Compound & Symmetry & Method & Formation enthalpy [eV per atom] \\
\hline
TlCu$_2$(SeO$_3$)$_2$ & P-1, triclinic & r2SCAN meta-GGA & -0.73 \\
C7H17CoF3N5O6S & P21 & r²SCAN+rVV10 & -0.68 \\
TiCu$_3$Zn & Cmcm, orthorhombic & r2SCAN meta-GGA & -0.13 \\
LiH$_2$SeI & Pmma, orthorhombic & r²SCAN+rVV10 & -0.53 \\
Li$_4$SmY$_3$Te$_8$ & R-3m, rhombohedral & r²SCAN+rVV10 & -1.53 \\
CsLi$_2$ScI$_6$ & R-3, rhombohedral & r²SCAN+rVV10 & -1.46 \\
La$_2$MgIr$_4$Sn$_3$ & P-4m2, tetragonal & r2SCAN meta-GGA & -0.66 \\
Zn$_7$Ga$_3$ & C2/m, monoclinic & r2SCAN meta-GGA & 0.06 \\
LaAu$_7$Ga$_5$ & Imm2, orthorhombic & r2SCAN meta-GGA & -0.32 \\
LaCrTiO$_6$ & P-31c, trigonal & r²SCAN+U & -2.85 \\
C$_{19}$H$_{16}$ClNO$_2$ & P-1, triclinic & r²SCAN+rVV10 & -0.13 \\
RbKMgCl$_4$ & I4mm, tetragonal & r²SCAN+rVV10 & -2.29 \\